First-principles data

Ti3W2Rh (I4/mmm), I4/mmm order with 67% unlike pairs
functional: MS2
remark: doubtful: it includes the strain energy of another functional's geometry
formation energy: -0.25 eV per atom

GaHgMn4C2 (P-6m2), in the ferromagnetic phase
functional: GGA-PBEsol
formation energy: -0.08 eV per atom